crystal  space group  theory  electron mass (in the ab plane) [m_e]  electron mass (along c) [m_e]
tetragonal InSb₄F₁₃  I-4, tetragonal  DFT (r2SCAN)  1.1  2.4